Simulation summary

crystal; space group; system; functional; remark; result
BaNi3O4; Cmmm; -; PBEsol; not the ground state; average volume per atom 14.3 Å³ per atom
BaPb3O4; Cmmm; -; PBEsol+D3(BJ); doubtful: the gap is so narrow that the bands may be inverted; reciprocal of the direction-averaged inverse hole effective mass 0.107 m_0
ruthenium(VIII) oxide; C2/c; at 3 GPa; TASK; doubtful; reciprocal of the direction-averaged inverse hole effective mass 2.485 m_0
HfZrO2Se2; Pmm2; at 5 GPa; HSE06@PBE; -; theoretical lowest direct bandgap 1.830 eV
La2NiZrO6; R-3; -; PBEsol+DMFT; not the ground state; "highest long-lived on-site d-electron moment in the paramagnetic (PM) phase 1.865 Bohr magnetons; max. d-shell μ_inst 1.906 Bohr magnetons"
Pb2Cd3SeTe4; Cm; -; PBEsol; -; theoretical lowest direct bandgap 1.300 eV
Mn4Fe3Ni; P-4m2; -; MEAM (force field); -; average volume per atom 12.0 Å³ per atom
chromium monoxide; P42/mmc; -; PBEsol; -; electron effective mass m* 0.60 m_0
Al2CS; R-3m; -; r2SCAN; -; average volume per atom 12.0 Å³ per atom
In5AsSb4; R-3m; -; PBEsol; -; formation energy per atom 0.00 eV/atom
Sr2PtNi3; R-3m; -; r2SCAN; -; average volume per atom 17.5 Å³ per atom
BaZrPbO5; C2/c; -; HSE06; -; theoretical Eg 2.67 eV
SrLi6Zn4; P-6m2; on the lattice of SrMg6Zn4; r2SCAN; -; "elastic constant C33 21.68 GPa; elastic constant C44 12.94 GPa; Poisson's ratio (Hill) 0.312; longitudinal acoustic velocity (polycrystalline average) 3.232 km/s; transverse elastic wave velocity in the polycrystal 1.689 km/s; Debye characteristic temperature from elastic data 203.4 K"
NaHgS; C2/m; -; PBEsol; -; "min. optical phonon freq. at Γ (imag. as negative) 47.91 cm⁻¹; relative permittivity εr (electronic contribution, averaged over directions) 5.861; zero-frequency electronic refractive index (directional average) 2.421"
LaIr2Zn2; I4/mmm; -; vdW-DF2; -; average DOS within approximately ±0.2 eV of the Fermi level 0.502 states/eV per atom
Sn2Pb3Si3; Amm2; +1.5% biaxial strain in the (001) plane, other dimensions held; PBEsol; doubtful: the k-mesh, or the interpolation on it, may be too coarse; average DOS within approximately ±0.2 eV of the Fermi level 0.161 states/eV per atom